Simulation summary

Ge2SiF8 (space group C2/m) by r²SCAN+rVV10 → valence band DOS mass 7.0 m₀, valence band effective density of states N_v at 300 K 4.6e+20 cm⁻³, valence-band separation E_v1 − E_v2 0.42 eV
gadolinium iron iodide Gd₂Fe₂I (space group P6₃/mmc) by r²SCAN → mean imaginary part of the interband dielectric function from 800 to 2500 nm 9.1
C₆H₈ClCuN₂ (space group C2/c) by r²SCAN+rVV10 → nitrogen 2p occupation number per atom 3.2, DOS-weighted average of E − E_VBM over occupied N 2p states -5.79 eV, hydrogen 1s occupation number per atom 0.6, DOS-weighted average of E − E_VBM over occupied H 1s states -6.22 eV, copper 3d occupation number per atom 9.7, DOS-weighted average of E − E_VBM over occupied Cu 3d states -0.95 eV
nickel titanium oxide NiTiO₃ (space group R3c) by HSE → computed band-gap energy 4.05 eV
intermetallic SrZn (space group Pm-3m) by r²SCAN → intraband plasma frequency 5.15 eV, root-mean-square Fermi velocity 6.71 ×10⁵ m/s, resistivity–mean free path product (ρλ) 14.0 ×10⁻¹⁶ Ω m²
LiCrGeO₄ (space group Imma) by r²SCAN+U → oxygen 2p occupation number per atom 5.0, DOS-weighted average of E − E_VBM over occupied O 2p states -3.45 eV
Hf3FeGa3Ge2 (space group P-62m) by r²SCAN → largest on-site spin moment (sphere-integrated) 1.22 μB
strontium iron iridium oxide Sr₄Fe₃IrO₁₂ (space group P4/m) by r²SCAN+U → total magnetic moment per atom 0.35 μ_B/atom
barium beryllium nitride BaBe₂N₂ (space group I4/mcm) by HSE → computed E_g (direct) 2.37 eV, computed band gap in the presence of spin-orbit coupling 2.32 eV
hafnium zirconium titanium nitride Hf₂ZrTiN₄ (space group P2/m) by r²SCAN → ρλ product along the least favorable axis 9.29 ×10⁻¹⁶ Ω m²
silver copper selenide AgCuSe (space group Cmcm) by HSE → computed E_g (direct) 0.68 eV, computed band gap in the presence of spin-orbit coupling 0.69 eV, computed E_g^dir (with SOC) 0.69 eV
potassium dysprosium copper selenide K₂Dy₄Cu₄Se₉ (space group C2/m) by r²SCAN (remark: 4f levels left out) → computed E_g (direct) 1.09 eV